Simulation summary

At the scalar-relativistic Hartree-Fock level, an isolated pair of neutral N and Sc atoms (lowest electronic state found, relative to the separate atoms) (remark: not checked against measurements; the basis may hold a barely bound electron too tightly) shows an E_int at R = 0.5 Å of 391.3 eV.
At the r2SCAN+rVV10 level, the etch step (*O)2SiF(OH) + HF(g) → (*O)2SiF2 + H2O(g) (HF replacing OH) on OH-covered amorphous SiO2 (4.1 nm⁻²) (initial bond lengths at one Si site: Si–F 1.59 Å, Si–O 1.59, 1.61, 1.63 Å, cell area 1.45 nm²) (remark: one patch of a glass that a learned potential made; one site of one small amorphous model; the reference surface relaxed to a lower form; the surface is metastable, as it has a lower form) shows a ZPE(TS) − ZPE(adsorbed state) of -0.07 eV, a ΔZPE of the transition state relative to the separated reactants of 0.01 eV, a zero-point correction to the adsorption energy before reaction of 0.07 eV and a ΔZPE of reaction (separated reactants → separated products) of 0.01 eV.
At the HSE06 on r2SCAN geometries level, an O atom (bonded to 1 Ga and 2 Zn; 3.21 Å from the defect) at interstitial H (charge +1; as a hydroxyl; nearest metals Zn at 2.4 Å, Zn at 2.5 Å, Zn at 2.5 Å, Zn at 2.6 Å and Ga at 2.8 Å) in amorphous InGaZnO_x (In/Ga/Zn molar ratio 1/3/6) (remark: such values missed their lab check; a learned potential made the glass) shows a ¹⁷O NMR quadrupolar coupling parameter C_Q of 5.19 MHz.
At the TASK level, a near-interface Si dangling bond with three O neighbours in SiO2/Si(001) (model 4) (3.3 Å deep in a-SiO2, measured from interface 1) (remark: one site in one model; one charge is only metastable; the same calculation in HSE06 missed its lab check) shows an E_t − E_v (0/-1), Si of 2.04 eV.
According to r2SCAN+rVV10, a surface N atom (bonded to 2 Si, and to Hf of the adsorbate; accepting an H bond from N; 1.5 Å below the adsorbate-free surface's top heavy atom) beside reacted HfBr4 (split into Br3Hf (on N) and Br (on Si)) on Si3N4 (amorphous, 4.3 NH2 + 4.3 NH per nm²) (surface coverage 0.86 nm⁻²) (remark: one small patch, and a learned potential made the glass; the surface is metastable, as it has a lower form; other products may be lower) has a minimum N–Si bond length of 1.70 Å, a maximum N–Si bond length of 1.75 Å, a substrate–adsorbate bond distance d(N–Hf) of 2.23 Å and a H···acceptor distance of the hydrogen bond accepted from N of 2.23 Å.
According to r2SCAN+rVV10, a surface Si atom (bonded to 3 Si, and to O of the adsorbate; 0.4 Å below the adsorbate-free surface's top heavy atom) beside intact adsorbed HCHO on bare Si(100), with buckled dimers (p(2×2)) (coverage 0.85 per nm²) has a d_min(Si–Si) of 2.33 Å, a maximum Si–Si bond length of 2.35 Å and a substrate–adsorbate bond distance d(Si–O) of 1.68 Å.
According to hybrid DFT (HSE06), the point defect P_{O} in rock salt magnesium oxide (charge +2, spin 1/2, about C2 symmetry, nucleus: O with 6 Mg at 2.09 to 2.20 Å, 2.81 Å from the atom with the most spin, mean of 2 alike) (remark: this charge is never the stable one) has an integrated p spin density inside the atomic PAW sphere of 0.042 electrons.
According to B2GP-PLYP-D3(BJ)//ωB97X-D3(BJ), the NH2⁺ + CrO2Cl + 2e⁻ fragmentation channel of gas-phase CrO2Cl(NH2) under electron impact (remark: not checked against measurements; the double hybrid and the other functionals disagree; spin-contaminated) has a minimum energy thermochemically required for the reaction at 0 K of 17.18 eV.
According to B2GP-PLYP-D3(BJ)//ωB97X-D3(BJ), the loss of Cl⁻ from BCl2I on gas-phase electron attachment to leave neutral BClI (remark: not checked against measurements) has a minimum energy thermochemically required for the reaction at 0 K of 1.43 eV.
According to r2SCAN on r2SCAN+rVV10 geometries, an F atom (in F4S, which has no bond to the surface; bonded to S; one of 2 alike) of reacted SF6 (split into F4S (with no bond to the surface) and 2 × F (on Ti)) on fully oxygen-covered TiN(111), with the O adatoms extending the N sublattice and a third of them carrying H (surface coverage 1.08 nm⁻²) (remark: an idealized termination; other products may be lower; a charge-transfer final state, so the main line may lie higher) has a QTAIM charge of F in the presence of the core hole, including the hole's charge of 0.01 e and a screening electrons gained by the adsorbate with the core hole (Bader count, which overstates charge transfer) of 0.84.
According to PBEsol on HSE06 geometries, a vacancy of C next to interstitial H in C (Fd-3m) (charge 0, spin 3/2, about C3v symmetry, nucleus: C with 3 C at 1.49 Å, with the most spin, mean of 3 alike) (remark: a state with opposed spins is lower; not HSE06's ground state) has a ¹³C Fermi contact term a of 49.7 MHz, a ¹³C anisotropic hyperfine parameter b (A∥ = a + 2b) of 22.1 MHz and a Voronoi spin population of the atom of 0.584 electrons.
At the optB88-vdW//rev-vdW-DF2 level, *C2H5 + *O → *CH3CH + *OH on Mo(321) (remark: the same calculation in rev-vdW-DF2 missed its lab check) shows a barrier height from the separately adsorbed reactants of 1.39 eV.
At the scalar-relativistic r2SCAN level, an isolated pair of neutral N and Pt atoms (lowest electronic state found, positive if the Pt end is positive) shows a dipole moment with the atoms 0.2 Å apart of -0.09 D, a dipole moment with the atoms 0.25 Å apart of -0.46 D, a dipole moment with the atoms 0.3 Å apart of -0.55 D, a dipole moment with the atoms 0.35 Å apart of 0.24 D, a dipole moment with the atoms 0.4 Å apart of 0.19 D and a dipole moment with the atoms 0.45 Å apart of -0.64 D.
At the DFT (r2SCAN) level, hexagonal ZnPdY (#189) shows an a of 7.263 Å and a c of 3.843 Å.
At the HSE06 on r2SCAN geometries level, an O atom (bonded to 3 Ga; 3.81 Å from the defect) (the lower in coupling of 2 such) at an O vacancy holding two H (charge 0; as two H on metals; the missing O was bonded to 4 Ga; nearest metals Ga at 1.6 Å, Ga at 2.1 Å, Ga at 2.3 Å, Ga at 2.3 Å and Ga at 3.2 Å) in amorphous In-Ga oxide (In:Ga = 1:2) (remark: such values missed their lab check; a learned potential made the glass) shows a ¹⁷O NMR quadrupolar coupling parameter C_Q of 5.58 MHz.
At the r2SCAN with half a core hole level, an O atom (of a hydroxyl; neighbours Zn at 2.00 Å (which has 4 O), Zn at 2.06 Å (4 O), In at 2.26 Å (5 O); H at 1.000 Å; 1.0 Å from the defect) at interstitial H (charge +1; as a hydroxyl; nearest metals Zn at 2.5 Å, In at 2.5 Å, Ga at 2.5 Å, Zn at 2.6 Å and In at 2.7 Å) in amorphous InGaZnO_x (In/Ga/Zn molar ratio 1/3/2) (remark: such values missed their lab check; a learned potential made the glass) shows an O K-edge absorption onset shift relative to the same atom without the defect of 2.17 eV and an E_centroid(with defect) − E_centroid(without defect) for the same atom's O K-edge absorption of 1.68 eV.